DFT results

| formula | symmetry | case | method | remark | result |
|---|---|---|---|---|---|
| SrBON | P21/c | - | an estimate of Ce³⁺'s light (r2SCAN+U ΔSCF and a learned potential's force constants) | - | estimated ΔE_Stokes(Ce³⁺) 0.21 eV; estimated bandwidth of each component of the Ce³⁺ emission doublet at 300 K 189 meV |
| Ga4Nb3O14 | P-1 | - | r2SCAN meta-GGA | - | E_f -2.37 eV atom⁻¹ |
| VSiN3 | P-3m1 | - | r2SCAN meta-GGA | - | volume 10.9 A^3/atom |
| Bi2Sn2S5 | P-3m1 | - | HSE06+D3 | - | volume 24.2 A^3/atom |
| Mg2Cu(001) surface | Fddd | - | r2SCAN meta-GGA | - | vacuum work function 3.62 eV |
| BeSnP2 | I-42d | (100) surface | r2SCAN meta-GGA | - | valence band maximum below the vacuum level 5.50 eV |
| Zr36Au16SiC18P | Pm | - | r2SCAN meta-GGA | - | E_f -0.78 eV atom⁻¹ |
| Ti9Fe4Ir3Bi2 | P4mm | - | r2SCAN meta-GGA | - | ρ 9.24 g/cm³; cohesive energy 5.28 eV atom⁻¹; total density of states (TDOS) at EF 0.56 per eV per atom |
| CsNd2CuSe4 | Cmcm | - | HSE06 hybrid DFT | 4f levels left out | computed band-gap energy 1.71 eV |
| Li5Rh3In8 | Pm-3m | - | r2SCAN meta-GGA | - | ρ 7.59 g/cm³; energy above the lowest-energy combination of other phases 27 meV atom⁻¹; cohesive energy 3.15 eV atom⁻¹; total density of states (TDOS) at EF 0.31 per eV per atom |
| Li6SrHf2Zr2N8 | R-3m | - | r2SCAN meta-GGA | - | ρ 6.25 g/cm³; energy above the lowest-energy combination of other phases 7 meV atom⁻¹; cohesive energy 5.27 eV atom⁻¹ |
| HgInAs2 | P-4m2 | - | r2SCAN+rVV10 | - | rigidity modulus 13 GPa; E-modulus 37 GPa |
| Cu12Co2Te13 | P1 | - | r2SCAN meta-GGA | - | compression modulus 17 GPa |
| K3BiS3 | P213 | neutral V_S center, μ_S at the S-rich limit | r2SCAN+rVV10 | - | energy of formation 2.54 eV |
| SbSeCl(0001) surface | P321 | - | r2SCAN+D4 | - | valence band maximum below the vacuum level 6.49 eV |
| NaSr4GaAs2Te3 | Cccm | (001) surface | r2SCAN+rVV10 | may be polar | surface formation energy 0.54 J m⁻² |